DFT results

Task: estimate the r2SCAN with HSE06 band edges result for the point defect Al_Si in Na2MgSi5O12 (space group No. 13) (site 2f at 0.5 0.85 0.25, in the growth that favours it most) (remark: further charges may be stable).
Answer: formation energy with Fermi level in mid gap -1.04 eV

Q: What does r2SCAN with HSE06 band edges give for the point defect Tm_Ta in aluminum tantalate (AlTaO4) (space group No. 60) (in the growth that favours it most) (remark: further charges may be stable)?
A: The formation energy with Fermi level in mid gap is 1.43 eV.

Q: What does r2SCAN with HSE06 band edges give for the point defect Al_Si in reidite (zirconium silicate) (in the growth that favours it most)?
A: The formation energy with Fermi level in mid gap is -0.28 eV.

Task: estimate the r2SCAN+rVV10 with HSE06 band edges result for the point defect Na_i in zinc blende indium phosphide (in the growth that favours it most).
Answer: formation energy with Fermi level in mid gap 0.49 eV